## CuFe₃ in Pm3̄m
r2SCAN meta-GGA results
E_f: 0.12 eV atom⁻¹

## Co₈MgSc₃ in R3m
r2SCAN meta-GGA results
ρ: 6.42 g/cc
decomposition energy ΔE_d (compound minus competing phases): 0 meV atom⁻¹
cohesion energy: 4.52 eV atom⁻¹
DOS(E_F): 1.07 per eV per atom

## FeLuO₃ in P6₃cm
r2SCAN meta-GGA results
E_f: -2.78 eV atom⁻¹

## Ca₂SrP₂ in P3̄m1
HSE06 hybrid DFT results
calculated smallest valence-to-conduction band separation at the same k-point: 2.74 eV
calculated E_g (with SOC): 2.32 eV

## BiAgP₂S₆ in P1̄
r²SCAN+rVV10 results
E_f: -0.35 eV atom⁻¹

## Ca4AuGa3 in Pmm2
r2SCAN meta-GGA results
E_f: -0.59 eV atom⁻¹

## HfZrCN in R3m
the RPA on the bulk modulus (on r²SCAN's orbitals) results
B_RPA: 261 GPa

## defect chalcopyrite Ga₂ZnSe₄
r2SCAN meta-GGA results
ρ: 5.10 g/cc
decomposition energy ΔE_d (compound minus competing phases): -26 meV atom⁻¹
cohesion energy: 3.24 eV atom⁻¹
observed: density 5.21 g/cm³ (defect chalcopyrite, structure assignment uncertain)